LAK on r2SCAN geometries run on low-density amorphous InGaZnO4 (5.53 g/cm³), O atom (bonded to 1 In and 2 Zn; to 2 In and 2 Zn without the defect; 2.94 Å from the defect) at an O vacancy holding one H (charge -1; as H on metal; the missing O was bonded to 1 In, 1 Ga and 2 Zn; nearest metals Zn at 1.9 Å, Ga at 1.9 Å, In at 2.3 Å, Zn at 2.4 Å and Ga at 3.5 Å) (remark: such values missed their lab check; a learned potential made the glass; it may ionize in a larger cell; metals trap two of the electrons, and in HSE06 such forms are almost never as stable as charge +1) finished: oxygen-17 quadrupolar coupling C_Q = 4.65 MHz
r2SCAN+rVV10 with PBEsol's Born charges and ε∞ run on rock-salt-structured MgO with Mg-site Be substitution (6 in 16 f.u.), most favorable arrangement found, cell and ions relaxed, space group P1, pseudo-cubic axes with a ≤ b ≤ c, monodomain fixed-strain response at 0 K (remark: not checked against measurements; the rock-salt cell is probably only metastable; the rock-salt cell is far from its ideal form; r2SCAN+rVV10 misses the rise in permittivity seen in real (Be,Mg)O films) finished: relative permittivity εr in the c direction from the D–E chord between ±1 MV/cm = 17.9, field-induced polarization at 1 MV/cm along c (stiffer field polarity) = 1.49 μC/cm2, stored energy density U for a 1 MV/cm field in the less polarizable sense of the c axis = 0.75 J/cm³, induced polarization P_ind at E = 1 MV/cm (along c, softer polarity) = 1.51 μC/cm2, energy storage density at 1 MV/cm in the softer direction along the c axis = 0.74 J/cm³
RPBE//rev-vdW-DF2 run on reaction Ti(N(CH3)2)(Cp)* → Ti(N(CH3)2)* + (Cp)* on Al-terminated γ-TiAl(110) (remark: may include the slab's own magnetism) finished: forward barrier Ea,fwd, referenced to the adsorbed reactant = 1.95 eV
DFT (r2SCAN) run on a-InZnO (In:Zn = 5:1), In atom (bonded to 5 O; 3.77 Å from the defect) at an O vacancy (charge +2; the missing O was bonded to 4 In and 1 Zn; nearest metals Zn at 2.2 Å, In at 2.5 Å, In at 2.6 Å, In at 2.7 Å and In at 2.8 Å) (remark: not checked against measurements; a learned potential made the glass; without the cell's charged background, about 0.2 eV higher per unit of positive charge; with the core hole its sign may differ) finished: initial-state chemical shift of the In 1s binding energy from its mean in the defect-free film = 0.06 eV, In 1s binding energy shift in the initial-state approximation, relative to the same atom without the defect = 0.27 eV